{"formula": "amorphous InGaZnO4 (a-InGaZnO4)", "case": "Ga atom (neighbours O at 1.84, 1.85 and 1.87 Å; H at 1.59 Å; nearest metal Zn at 2.69 Å; 1.59 Å from the defect) at an O vacancy holding two H (charge 0; as two H on metals; the missing O was bonded to 1 In, 1 Ga and 1 Zn; nearest metals Ga at 1.9 Å, Zn at 2.3 Å, In at 2.5 Å, Ga at 2.8 Å and Ga at 3.1 Å)", "xc": "r²SCAN ΔSCF", "remark": "not checked against measurements; a learned potential made the glass; includes a lasting rearrangement of the glass", "core-level Ga 2p binding-energy shift (relative to its element's mean in the defect-free film) [eV]": -0.08}
{"formula": "amorphous Ga2O3 (a-Ga2O3)", "case": "Ga atom (with a share of the trapped electrons; neighbours O at 1.91, 1.93 and 2.07 Å; nearest metal Ga at 2.58 Å; 1.48 Å from the defect) at an O vacancy (charge 0; the missing O was bonded to 3 Ga; nearest metals Ga at 1.5 Å, Ga at 1.7 Å, Ga at 2.2 Å, Ga at 3.3 Å and Ga at 3.5 Å)", "xc": "r²SCAN ΔSCF", "remark": "not checked against measurements; a learned potential made the glass", "core-level Ga 2p binding-energy shift (relative to its element's mean in the defect-free film) [eV]": -0.07}